First-principles data

| Crystal | Case | Method | Remark | Result |
|---|---|---|---|---|
| 4H-SiC(0001) with all other sites capped by H | reaction SiCl3CH3(g) → SiCl2CH3* + Cl* (dissociative adsorption) at two neighbouring top atoms (bare Si and bare Si), surface cell area 0.98 nm² | r2SCAN+rVV10 | this method missed its lab check on barriers; a spin crossing wasn't calculated; its electronic state is in doubt | TS energy vs. separated reactants -0.10 eV |
| amorphous SiO2 with 4.1 OH per nm² | reaction O-H* + Ru(EtCp)2 → O-Ru(EtCp)* + EtCpH (Ru(EtCp)2 = bis(ethylcyclopentadienyl)ruthenium) at a full inhibitor layer of (dimethylamino)trimethylsilane (bound by SiMe3(NMe2) + H* → SiC3H9* + C2H7N; 2.8 per nm²), less one molecule per cell,, 1.45 nm² cell | ωB97M-V//r2SCAN+rVV10 | not checked against measurements; one patch of a glass that a learned potential made; the slab has a lower form | apparent activation energy relative to the separated reactants 1.85 eV; ΔE‡ (from the adsorbed state) 2.74 eV; adsorbed-product state energy with respect to the isolated reactants 0.72 eV; reaction energy including product desorption, relative to the separated reactants 2.04 eV |
| OH-terminated amorphous HfO2 (6.7 OH nm⁻²) | reaction O-H* + HfI4 → O-HfI3* + HI at a full inhibitor layer of (dimethylamino)trimethylsilane (bound by SiMe3(NMe2) + H* → SiC3H9* + C2H7N; 2.5 per nm²), less one molecule per cell,, 1.19 nm² surface unit cell | r2SCAN+rVV10 | not checked against measurements; a higher saddle may lie on the way; a lower path may exist; one patch of a glass that a learned potential made; the top may be a constrained point on the way into the layer | apparent activation energy relative to the separated reactants -0.59 eV; change in transition-state energy due to the inhibitor (inhibited − uninhibited, most favorable site on each) 1.55 eV |
| amorphous Si3N4 with 4.3 NH2 and 4.3 NH per 100 Å² of surface | reaction N-H* + HfCp2Me2 → N-Hf(C5H5)2Me* + CH4 (HfCp2Me2 = bis(cyclopentadienyl)dimethylhafnium) at a full inhibitor layer of acetylacetone (enol) (bound by Hacac + NH2* → C5H7O2* + NH3; 3.4 per nm²), 1.16 nm² surface unit cell | HSE06-D3(BJ)//r2SCAN+rVV10 | not checked against measurements; from a constrained structure, not a true saddle; its edge-sharing tetrahedra may be unusually reactive; one patch of a glass that a learned potential made; the slab has a lower form | apparent activation energy relative to the separated reactants 7.44 eV; ΔE‡ (from the adsorbed state) 8.20 eV; change in transition-state energy due to the inhibitor (inhibited − uninhibited, most favorable site on each) 7.50 eV |
| clean Ru(0001) | reaction Hf(NMe2)4 → Hf(NMe2)3* + NMe2* (Hf(NMe2)4 = tetrakis(dimethylamido)hafnium) at a full inhibitor layer of benzotriazole (bound by benzotriazole → C6H5N3*; 1.9 per nm²), 1.57 nm² surface unit cell | r2SCAN+rVV10 | not checked against measurements; an unconfirmed saddle | apparent activation energy relative to the separated reactants -0.79 eV; ΔE‡ (from the adsorbed state) 0.61 eV; change in transition-state energy due to the inhibitor (inhibited − uninhibited, most favorable site on each) 2.40 eV |
| bare Cu(111) | reaction HfCl4 → HfCl3* + Cl* at a full inhibitor layer of hexafluoroacetylacetone (enol) (bound by Hhfac → C5HO2F6* + ½ H2; 2.7 per nm²), 1.48 nm² cell | rev-vdW-DF2//r2SCAN+rVV10 | not checked against measurements; the inhibitors move aside, over an unknown barrier; the top may be a constrained point on the way into the layer | apparent activation energy relative to the separated reactants 0.70 eV; change in transition-state energy due to the inhibitor (inhibited − uninhibited, most favorable site on each) 1.34 eV |
| clean W(110) | reaction MoCl5 → MoCl4* + Cl* at a full inhibitor layer of dichlorodimethylsilane (bound by SiMe2Cl2 → SiC2H6* + 2 Cl*; 2.0 per nm²), 1.48 nm² surface unit cell | optB88-vdW//r2SCAN+rVV10 | not checked against measurements; an unconfirmed saddle; the inhibitors move aside, over an unknown barrier | apparent activation energy relative to the separated reactants -3.07 eV; change in transition-state energy due to the inhibitor (inhibited − uninhibited, most favorable site on each) 2.93 eV |
| bare TiN(100) | reaction Ru(tmm)(CO)3 → Ru(tmm)(CO)2* + CO* (Ru(tmm)(CO)3 = tricarbonyl(trimethylenemethane)ruthenium) at a full inhibitor layer of CF3COOH (bound by CF3COOH → C2O2F3* + ½ H2; 5.6 per nm²), less one molecule per cell,, 1.78 nm² cell | optB88-vdW//r2SCAN+rVV10 | not checked against measurements; from a constrained structure, not a true saddle | apparent activation energy relative to the separated reactants 0.35 eV; change in transition-state energy due to the inhibitor (inhibited − uninhibited, most favorable site on each) 0.92 eV |
| OH-terminated amorphous Al2O3 (7.2 OH nm⁻²) | reaction [CH3O3S]* + MoCl5 → Cl* + [CH3O3S]MoCl4 at a full inhibitor layer of methanesulfonic acid (bound by MeSO3H + OH* → CH3SO3* + H2O; 3.6 per nm²), less one molecule per cell,, 1.11 nm² surface unit cell | optB88-vdW//r2SCAN+rVV10 | not checked against measurements; from a constrained structure, not a true saddle; one patch of a glass that a learned potential made; the slab has a lower form | apparent activation energy relative to the separated reactants -0.29 eV; ΔE‡ (from the adsorbed state) 0.92 eV |
| clean Mo(110) | reaction MoCp2H2 → MoH(C5H5)2* + H* (MoCp2H2 = bis(cyclopentadienyl)dihydridomolybdenum) at a full inhibitor layer of aniline (bound by aniline → C6H6N* + ½ H2; 2.6 per nm²), less one molecule per cell,, 1.54 nm² surface unit cell | optB88-vdW//r2SCAN+rVV10 | not checked against measurements | apparent activation energy relative to the separated reactants -1.49 eV; ΔE‡ (from the adsorbed state) 0.59 eV; change in transition-state energy due to the inhibitor (inhibited − uninhibited, most favorable site on each) 1.26 eV; adsorbed-product state energy with respect to the isolated reactants -2.04 eV |